Calculated properties

crystal; space group; system; method; remark; surface energy [J/m2]
(11-20) TiTa2WN4 surface; P3m1, #156; slab thickness = 5.8 Å; PBEsol; -; 3.1
Li2AuSn2; I41/amd; (001) surface, 9.8 Å film; r2SCAN; -; 1.0
(110) NbCo2Al3 surface; P4/mmm, #123; slab thickness = 4.0 Å; PBEsol; -; 2.2
(100) Ba2HgSbBi surface; Cmc21, #36; slab thickness = 4.9 Å; WC; doubtful: it includes the strain energy of another functional's geometry; 0.5
(001) TaRh surface; Pmma, #51; slab thickness = 9.6 Å; r2SCAN; -; 2.5
(010) Ti2VN3 surface; P21/m, #11; slab thickness = 5.9 Å; PET-OMAD-S (machine-learned potential); -; 2.8
Ga3AlSeTe5; Cm; (010) surface, 8.3 Å film; r2SCAN+rVV10; -; 0.4
(0001) Sr3IrN3 surface; P63/m, #176; slab thickness = 5.2 Å; PET-MAD-S 1.6 (machine-learned potential); -; 0.7
(10-10) Mg3NiIn3Ge2 surface; P-62m, #189; slab thickness = 12.5 Å; MACE-MPA-0 (machine-learned potential); -; 0.5
(100) YTaGe surface; P4/nmm, #129; slab thickness = 8.0 Å; HSEsol+SOC; doubtful: it includes the strain energy of another functional's geometry; 2.0
Au6Cu5; Immm; (001) surface, 17.8 Å film; r2SCAN; -; 1.2
(0001) Ni2InGa2 surface; P-3m1, #164; slab thickness = 9.7 Å; r2SCAN+rVV10; -; 1.7
(11-20) BaPd2Au surface; R-3m, #166; slab thickness = 6.9 Å; r2SCAN+SOC; -; 1.0
Ti3Cu2O; P4132; (001) surface, 5.0 Å film; vdW-DF-cx; doubtful: it includes the strain energy of another functional's geometry; 2.6
CaMgYZn; P4mm; (110) surface, 5.0 Å film; r2SCAN; -; 0.8
(10-11) W6Ni7 surface; R-3m, #166; slab thickness = 8.0 Å; EAM (force field); -; 2.7
(110) Hf3TaNi2 surface; Fmm2, #42; slab thickness = 4.4 Å; HSE06; doubtful: it includes the strain energy of another functional's geometry; 2.1
(001) NbW6Mo5 surface; Immm, #71; slab thickness = 6.7 Å; BEEF-vdW; doubtful: it includes the strain energy of another functional's geometry; 3.3
(100) Sc3InN4 surface; Pmmn, #59; slab thickness = 8.0 Å; HSE06; doubtful: it includes the strain energy of another functional's geometry; 2.7
(110) ScPdAuZn surface; F-43m, #216; slab thickness = 9.0 Å; PET-OMAD-S (machine-learned potential); -; 1.2
(010) Ta4Pd surface; Fmmm, #69; slab thickness = 4.5 Å; r2SCAN; -; 2.4
(11-20) Na4CdAs2 surface; R-3m, #166; slab thickness = 7.7 Å; PET-MAD-S 1.6 (machine-learned potential); -; 0.4
(001) SrPt4Ga2 surface; P42/mnm, #136; slab thickness = 6.0 Å; MACE-MPA-0 (machine-learned potential); -; 1.3
PuOCl; P4/nmm; (100) surface, 5.9 Å film; r2SCAN; doubtful: it includes the strain energy of another functional's geometry; 0.9